{"compound": "orthorhombic magnesium diselenite", "space_group": "No. 60", "system": "point defect N_O, site 4c at 0 0.43 0.25", "method": "r2SCAN with HSE06 band edges", "unpaired electrons (charge +1)": 0.00, "unpaired electrons (charge 0)": 1, "unpaired electrons (charge -1)": 0.00}
{"compound": "α-yttrium sulfide fluoride", "system": "point defect N_S", "method": "r2SCAN with HSE06 band edges", "unpaired electrons (charge +2)": 1, "unpaired electrons (charge +1)": 0.00, "unpaired electrons (charge -1)": 0.00}
{"compound": "Mg3Al2Si3O12", "space_group": "Ia-3d", "system": "Ce on Mg's site", "method": "r2SCAN with HSE06 band edges", "unpaired electrons (charge +2)": 0.00, "unpaired electrons (charge +1)": 1, "unpaired electrons (charge -1)": 1}
{"compound": "beta-silicon nitride", "space_group": "No. 176", "system": "point defect Ta_i", "method": "r2SCAN with HSE06 band edges", "unpaired electrons (charge +4)": 1, "unpaired electrons (charge +3)": 2, "unpaired electrons (charge +2)": 3, "unpaired electrons (charge +1)": 2, "unpaired electrons (charge 0)": 1, "unpaired electrons (charge -1)": 0.00}
{"compound": "monoclinic strontium metaniobate", "space_group": "No. 14", "system": "point defect W_Nb, site 4e at 0.01 0.53 0.14", "method": "r2SCAN with HSE06 band edges", "remark": "further charges may be stable", "unpaired electrons (charge +1)": 0.00, "unpaired electrons (charge 0)": 1}
{"compound": "trigonal SnAlSbO6", "space_group": "No. 163", "system": "point defect Al_Sn", "method": "r2SCAN with HSE06 band edges", "remark": "further charges may be stable", "unpaired electrons (charge 0)": 1, "unpaired electrons (charge -1)": 0.00}
{"compound": "cubic SnSr6O8", "space_group": "No. 225", "system": "point defect Sb_Sn", "method": "r2SCAN with HSE06 band edges", "remark": "further charges may be stable", "unpaired electrons (charge +1)": 0.00, "unpaired electrons (charge 0)": 1}
{"compound": "cubic Cu3Y3Sb4", "space_group": "No. 220", "system": "point defect Y_i", "method": "r2SCAN with HSE06 band edges", "unpaired electrons (charge +3)": 2}
{"compound": "monoclinic TiMg3BaN4", "space_group": "No. 8", "system": "point defect K_Ba", "method": "r2SCAN with HSE06 band edges", "remark": "further charges may be stable", "unpaired electrons (charge 0)": 1, "unpaired electrons (charge -1)": 0.00}
{"compound": "tetragonal Hg2CuBS4", "space_group": "No. 82", "system": "point defect S_B", "method": "r2SCAN with HSE06 band edges", "unpaired electrons (charge +1)": 0.00, "unpaired electrons (charge 0)": 1, "unpaired electrons (charge -1)": 0.00}
{"compound": "rhombohedral VCu3Te3S", "space_group": "No. 160", "system": "point defect Mg_Cu", "method": "r2SCAN with HSE06 band edges", "remark": "further charges may be stable", "unpaired electrons (charge +1)": 0.00, "unpaired electrons (charge 0)": 1}
{"compound": "monoclinic VK3O3S", "space_group": "No. 11", "system": "point defect N_S", "method": "r2SCAN with HSE06 band edges", "unpaired electrons (charge +1)": 2, "unpaired electrons (charge 0)": 1, "unpaired electrons (charge -1)": 0.00}
{"compound": "AgCdAlTe3", "space_group": "Cm", "system": "Mg on Al's site", "method": "r2SCAN+rVV10 with HSE06 band edges", "remark": "further charges may be stable", "unpaired electrons (charge 0)": 1, "unpaired electrons (charge -1)": 0.00}
{"compound": "orthorhombic LiVO5Te", "space_group": "No. 19", "system": "vanadium-on-tellurium antisite defect", "method": "r2SCAN with HSE06 band edges", "unpaired electrons (charge +1)": 0.00, "unpaired electrons (charge 0)": 1, "unpaired electrons (charge -1)": 2}
{"compound": "monoclinic InTm2Na3Se6", "space_group": "No. 12", "system": "point defect Mn_In", "method": "r2SCAN+rVV10 with HSE06 band edges", "unpaired electrons (charge +1)": 3, "unpaired electrons (charge 0)": 4, "unpaired electrons (charge -1)": 5}
{"compound": "Mg5CdO6", "space_group": "C2/m", "system": "O vacancy, site 8j at 0.24 0.18 0.24", "method": "r2SCAN with HSE06 band edges", "remark": "further charges may be stable", "unpaired electrons (charge +2)": 0.00, "unpaired electrons (charge +1)": 1, "unpaired electrons (charge 0)": 0.00}
{"compound": "trigonal Ba3P6O6N8", "space_group": "No. 147", "system": "point defect C_O", "method": "r2SCAN with HSE06 band edges", "remark": "further charges may be stable", "unpaired electrons (charge +4)": 0.00, "unpaired electrons (charge +3)": 1, "unpaired electrons (charge +2)": 0.00, "unpaired electrons (charge +1)": 1, "unpaired electrons (charge 0)": 2, "unpaired electrons (charge -1)": 1}
{"compound": "rhombohedral SnGe7Te8", "space_group": "No. 160", "system": "point defect Ge_i", "method": "r2SCAN+rVV10 with HSE06 band edges", "unpaired electrons (charge +2)": 0.00, "unpaired electrons (charge +1)": 1, "unpaired electrons (charge 0)": 0.00, "unpaired electrons (charge -1)": 1, "unpaired electrons (charge -2)": 0.00}
{"compound": "HoTaO4", "space_group": "C2/c", "system": "Cl on O's site, site 8f at 0.16 0.29 0.66", "method": "r2SCAN with HSE06 band edges", "remark": "further charges may be stable", "unpaired electrons (charge +1)": 0.00, "unpaired electrons (charge 0)": 1, "unpaired electrons (charge -1)": 0.00}
{"compound": "zircon-type scandium vanadate", "system": "point defect v_O", "method": "r2SCAN with HSE06 band edges", "remark": "further charges may be stable", "unpaired electrons (charge +2)": 0.00, "unpaired electrons (charge +1)": 1, "unpaired electrons (charge 0)": 0.00}
{"compound": "monoclinic Hf3Sr2O8", "space_group": "No. 12", "system": "point defect V_Hf, site 4h at 0 0.26 0.5", "method": "r2SCAN with HSE06 band edges", "remark": "further charges may be stable", "unpaired electrons (charge +3)": 1, "unpaired electrons (charge +2)": 0.00, "unpaired electrons (charge +1)": 1, "unpaired electrons (charge 0)": 2, "unpaired electrons (charge -1)": 1, "unpaired electrons (charge -2)": 0.00}
{"compound": "monoclinic rubidium tetrabromoaurate", "space_group": "No. 14", "system": "point defect H_i", "method": "r2SCAN+rVV10 with HSE06 band edges", "remark": "further charges may be stable", "unpaired electrons (charge +1)": 0.00, "unpaired electrons (charge 0)": 1}
{"compound": "ZnGa2Se4", "space_group": "P-42m", "system": "Se on Zn's site", "method": "r2SCAN with HSE06 band edges", "unpaired electrons (charge +2)": 0.00, "unpaired electrons (charge +1)": 1, "unpaired electrons (charge 0)": 0.00, "unpaired electrons (charge -1)": 1, "unpaired electrons (charge -2)": 0.00}
{"compound": "stannite CZGS", "system": "point defect Ge_Zn", "method": "r2SCAN with HSE06 band edges", "remark": "further charges may be stable", "unpaired electrons (charge +2)": 0.00, "unpaired electrons (charge +1)": 1, "unpaired electrons (charge 0)": 0.00}